Calculated properties

| crystal | symmetry | case | method | remark | result |
|---|---|---|---|---|---|
| decomposition of adsorbed CCHCH2CHCCHCO to adsorbed CHCCHCH2CHC and adsorbed CO on the Pt(111) surface | - | - | RPBE//rev-vdW-DF2 | not checked against measurements | reaction energy with each species adsorbed separately -0.31 eV |
| amorphous In-Ga-Zn oxide (In:Ga:Zn = 3:2:1) | - | O atom (bonded to 2 Ga and 1 Zn; 3.32 Å from the defect) at interstitial H (charge +1; as a hydroxyl; nearest metals Zn at 2.4 Å, In at 2.5 Å, Zn at 2.5 Å, Ga at 2.6 Å and Zn at 2.7 Å) | LAK on r2SCAN geometries | such values missed their lab check; a learned potential made the glass | ¹⁷O QCC (C_Q) 5.51 MHz |
| RuSi | Pm-3m, No. 221 | aluminum impurity atoms dissolved, chemical-potential range limited by precipitation of the pure elements or by vacancies forming spontaneously, without other compounds as competing phases | PBEsol on r2SCAN geometries | the same calculation in r2SCAN missed its lab check; may not be converged with the cell's size; this route is in doubt | activation energy for Ru-vacancy-mediated diffusion at equilibrium under Ru-rich conditions, referenced to the most stable site 8.99 eV; Si-rich equilibrium activation enthalpy of diffusion via V_Ru, with its most stable site as the zero of energy 6.23 eV |
| the aqueous oxidation of the Si-Si bond of SiHF-Si on an edge of a ten-atom cage cut from silicon and capped with H, as on a (100) face (a cluster model of silicon) by ClO⁻ | - | 3 further explicit waters, etchant at 1 mol/L, multistep oxidation | ωB97M-V/C-PCM//B3LYP-D4 | this method missed its lab check | free energy of the pre-reaction complex with respect to the isolated reactants at 25 °C 27.1 kJ/mol; ΔG of TS1 for Si-O bond formation at 25 °C with respect to the separate reactants 36.6 kJ/mol; Gibbs free energy of the intermediate (adduct) relative to the separated reactants at 25 °C -12.6 kJ/mol; Gibbs energy of the second transition state relative to the separated reactants (Si-O forms, Si-Si breaks and O-Cl breaks, 25 °C) 18.2 kJ/mol; ΔG_PC relative to isolated reactants (T = 25 °C) -468.4 kJ/mol |